Computed values

crystal & system & theory & remark & result \\
\hline
amorphous 1:4:1 indium-gallium-zinc oxide & O atom (bonded to 2 Ga and 1 Zn; 3.97 Å from the defect) at interstitial H (charge -1; as a hydroxyl; nearest metals Zn at 2.7 Å, In at 2.7 Å, In at 3.1 Å, Zn at 3.2 Å and Ga at 3.3 Å) & HSE06 on r2SCAN geometries & such values missed their lab check; a learned potential made the glass; metals trap two of the electrons, and in HSE06 such forms are almost never as stable as charge +1 & C_Q(¹⁷O) 5.60 MHz \\
amorphous 4:1:1 indium-gallium-zinc oxide & O atom (bonded to 4 In at 2.09 to 2.15 Å), sample 7, generated by quenching, no defect introduced & r²SCAN & such values missed their lab check; a learned potential made the glass & C_Q(¹⁷O) 1.65 MHz; η$_{Q}$ 0.89 \\
amorphous 1:3:6 indium-gallium-zinc oxide & O atom (neighbours Ga at 1.82 Å (which has 4 O), Ga at 1.85 Å (4 O), Zn at 2.16 Å (3 O); 2.55 Å from the defect) at an O vacancy holding one H (charge -1; as H on metal; the missing O was bonded to 4 Zn; nearest metals Zn at 1.6 Å, Zn at 1.8 Å, Zn at 1.8 Å, Zn at 2.3 Å and Zn at 3.1 Å) & r²SCAN & such values missed their lab check; a learned potential made the glass; metals trap two of the electrons, and in HSE06 such forms are almost never as stable as charge +1 & C_Q(¹⁷O) 5.09 MHz; η$_{Q}$ 0.34 \\
non-crystalline Ga-Zn oxide of metal composition Ga:Zn = 1:2 & O atom (bonded to 1 Ga and 2 Zn at 1.80 to 1.92 Å), sample 3, generated by quenching, no defect introduced & HSE06 on r2SCAN geometries & such values missed their lab check; a learned potential made the glass & C_Q(¹⁷O) 4.86 MHz \\
amorphous 2:3:1 indium-gallium-zinc oxide & O atom (bonded to 3 Ga; 3.51 Å from the defect) at interstitial H (charge -1; as a hydroxyl; nearest metals Ga at 2.6 Å, Ga at 2.6 Å, Ga at 2.8 Å, Ga at 3.4 Å and Zn at 3.4 Å) & r²SCAN & such values missed their lab check; a learned potential made the glass; it may ionize in a larger cell; metals trap two of the electrons, and in HSE06 such forms are almost never as stable as charge +1 & C_Q(¹⁷O) 3.48 MHz; η$_{Q}$ 0.37 \\
amorphous Ga$_{2}$O$_{3}$ (a-Ga$_{2}$O$_{3}$) & O atom (bonded to 3 Ga; 3.05 Å from the defect) at interstitial H (charge +1; as a hydroxyl; nearest metals Ga at 2.4 Å, Ga at 2.5 Å, Ga at 3.0 Å, Ga at 3.1 Å and Ga at 3.2 Å) & HSE06 on r2SCAN geometries & such values missed their lab check; a learned potential made the glass & C_Q(¹⁷O) 6.13 MHz \\
amorphous 2:1:3 indium-gallium-zinc oxide & O atom (bonded to 1 In, 1 Ga and 1 Zn at 1.85 to 2.10 Å), sample 7, generated by quenching, no defect introduced & HSE06 on r2SCAN geometries & such values missed their lab check; a learned potential made the glass & C_Q(¹⁷O) 4.34 MHz \\
non-crystalline Ga-Zn oxide of metal composition Ga:Zn = 1:5 & O atom (bonded to 4 Zn; 3.54 Å from the defect) at an O vacancy holding one H (charge -1; as H on metal; the missing O was bonded to 4 Zn; nearest metals Zn at 1.6 Å, Zn at 1.7 Å, Zn at 1.7 Å, Zn at 2.2 Å and Zn at 3.5 Å) & r²SCAN & such values missed their lab check; a learned potential made the glass; metals trap two of the electrons, and in HSE06 such forms are almost never as stable as charge +1 & C_Q(¹⁷O) -3.16 MHz; η$_{Q}$ 0.53 \\
amorphous In$_{2}$O$_{3}$ (a-In$_{2}$O$_{3}$) & O atom (bonded to 4 In; 1.92 Å from the defect) at interstitial H (charge +1; as a hydroxyl; nearest metals In at 2.6 Å, In at 2.7 Å, In at 2.8 Å, In at 2.9 Å and In at 2.9 Å) & LAK on r2SCAN geometries & such values missed their lab check; a learned potential made the glass & C_Q(¹⁷O) -1.95 MHz \\
amorphous In-Zn oxide (In:Zn = 1:5) & O atom (bonded to 5 Zn at 2.02 to 2.16 Å), defect-free, quenched sample 5 & HSE06 on r2SCAN geometries & such values missed their lab check; a learned potential made the glass & C_Q(¹⁷O) 2.34 MHz \\
non-crystalline In-Ga oxide of metal composition In:Ga = 1:5 & O atom (bonded to 3 Ga; 2.88 Å from the defect) at an O vacancy holding one H (charge +1; as H on metal; the missing O was bonded to 3 Ga; nearest metals Ga at 1.7 Å, Ga at 2.1 Å, Ga at 2.2 Å, Ga at 3.4 Å and Ga at 3.6 Å) & HSE06 on r2SCAN geometries & such values missed their lab check; a learned potential made the glass; the structure isn't a minimum in HSE06 & C_Q(¹⁷O) 7.13 MHz \\
amorphous 3:2:1 indium-gallium-zinc oxide & O atom (bonded to 2 In and 1 Ga; to 2 In and 2 Ga without the defect; 3.47 Å from the defect) at an O vacancy (charge +2; the missing O was bonded to 1 In, 2 Ga and 1 Zn; nearest metals In at 2.3 Å, Zn at 2.4 Å, Ga at 2.6 Å, Ga at 2.7 Å and Ga at 3.1 Å) & HSE06 on r2SCAN geometries & such values missed their lab check; a learned potential made the glass & C_Q(¹⁷O) 4.54 MHz \\
non-crystalline In-Zn oxide of metal composition In:Zn = 5:1 & O atom (bonded to 4 In; 3.57 Å from the defect) at interstitial H (charge -1; as a hydroxyl; nearest metals In at 2.4 Å, Zn at 2.5 Å, In at 2.7 Å, In at 2.9 Å and In at 2.9 Å) & HSE06 on r2SCAN geometries & such values missed their lab check; a learned potential made the glass; it may ionize in a larger cell; metals trap two of the electrons, and in HSE06 such forms are almost never as stable as charge +1 & C_Q(¹⁷O) -2.25 MHz \\
amorphous InGaZnO$_{4}$ (a-InGaZnO$_{4}$) & O atom (bonded to 1 In and 2 Ga; to 1 In and 3 Ga without the defect; 2.06 Å from the defect) at an O vacancy holding one H (charge -1; as H on metal; the missing O was bonded to 2 Ga and 1 Zn; nearest metals Ga at 1.4 Å, Zn at 1.9 Å, Ga at 2.3 Å, Ga at 3.0 Å and Zn at 3.4 Å) & r²SCAN & such values missed their lab check; a learned potential made the glass; it may ionize in a larger cell; metals trap two of the electrons, and in HSE06 such forms are almost never as stable as charge +1 & C_Q(¹⁷O) 2.07 MHz; η$_{Q}$ 0.52 \\
amorphous Ga-Zn oxide (Ga:Zn = 5:1) & O atom (bonded to 3 Ga at 1.80 to 1.91 Å), defect-free, quenched sample 3 & r²SCAN & such values missed their lab check; a learned potential made the glass & C_Q(¹⁷O) 5.37 MHz; η$_{Q}$ 0.59 \\
non-crystalline In-Zn oxide of metal composition In:Zn = 1:3 & O atom (bonded to 2 In and 2 Zn; 2.78 Å from the defect) at an O vacancy holding one H (charge -1; as H on metal; the missing O was bonded to 1 In and 3 Zn; nearest metals Zn at 1.3 Å, In at 2.0 Å, Zn at 2.1 Å, Zn at 2.3 Å and Zn at 3.1 Å) & r²SCAN & such values missed their lab check; a learned potential made the glass; it may ionize in a larger cell; metals trap two of the electrons, and in HSE06 such forms are almost never as stable as charge +1 & C_Q(¹⁷O) 1.66 MHz; η$_{Q}$ 0.75 \\